{"formula": "NpSb2Y", "sg": "#123", "xc": "HISS", "remark": "doubtful: it includes the strain energy of another functional's geometry", "mixing energy relative to NpSb and YSb in the Fm-3m structure [meV per atom]": -218.7}